Computed values

According to MS1, the Te_Bi defect in Bi₂Se₃O₁₀ (C2/c) (1 of 4 replaced) has a net magnetic moment of the simulation cell (spin only) of 0.999 μB and a max. atomic spin moment m_s of 0.434 μB.

According to AM05, Rb₂KTaNb₂O₉ (P3m1) has a volume per atom of 13.2 Å3/atom.

According to DFT (PBEsol), RbMgAuTe2 (Cmme) (remark: doubtful) has a hole effective mass (harmonic mean over directions) of 0.567 m_e.

At the DFT (r2SCAN) level, Ti2CSn (C2/m) shows a volume per atom of 15.1 Å3/atom.

At the hybrid DFT (HSE06) level, ordered Mo₀.₅W₀.₅PO₄F (P1̄) shows a magnetic moment of 0.11 μ_B/atom.

According to hybrid DFT (HSE06), a (112̄0)-oriented surface of Ca-Y-Pd-Al compound CaYPd₄Al₂ (P6̄m2) (6.5-Å-thick slab) (remark: doubtful: it includes the strain energy of another functional's geometry) has a surface energy of 1.23 J m-2.

According to DFT (r2SCAN), the Ti_Y defect in Mg-Y-Cu compound MgYCu₂ (Fm3̄m) (1 of 8 replaced) has a substitution energy of 0.31 eV.

According to PET-OMat-S (machine-learned potential), the Pd-Ag compound Pd₂Ag₅ (C2/c) has a lowest ω_opt(Γ) (< 0 if imaginary) of 66.14 cm^-1.

At the TM level, Hf3Zr3Fe8In2 (Cm) (remark: doubtful: it includes the strain energy of another functional's geometry) shows a formation energy referenced to the R3̄m phases of Hf₃Fe₄In and Zr₃Fe₄In of -6.253 meV atom⁻¹.

According to hybrid DFT (HSE06), the neutral V_Cs defect in Cs-K-Cd-Sn compound CsKCdSn (Amm2) (calculated in a cell of 32 atoms) (remark: doubtful) has a net magnetic moment of the simulation cell (spin only) of 1 μB.

At the DFT (PBEsol) level, the Au_Ir defect in Zr-Ta-Ir compound ZrTaIr₂ (P4/mmm) (1 of 16 replaced) shows a near-Fermi-level density of states (DOS, window half-width ≈ 0.4 eV) of 0.752 states/eV per atom.

According to DFT (r2SCAN), the neutral Cᵢ defect in Zr-Ag compound Zr₄Ag (I4/mmm) (calculated in a cell of 25 atoms) has a maximum displacement of a host atom from its unrelaxed position of 0.083 Å.

At the r2SCAN+rVV10 level, the cesium sodium chromium fluoride Cs₂NaCrF₆ (Fm3̄m) shows a max. atomic spin moment m_s of 2.556 μB.

According to DFT (r2SCAN), a (1 0 0)-oriented surface of barium rhodium palladium antimonide BaRhPdSb₂ (P4/nmm) (9.4-Å-thick slab) has a near-Fermi-level density of states (DOS, window half-width ≈ 0.2 eV) of 0.674 states/eV per atom.

According to MS0, the (0 0 1) CaGeO₃ surface (C2/c) (10.7-Å-thick slab) has a theoretical minimum direct energy gap of 3.374 eV.

At the DFT (r2SCAN) level, the titanium arsenide Ti₄As₃ (I4̄3d) shows a lattice parameter a of 7.669 Å.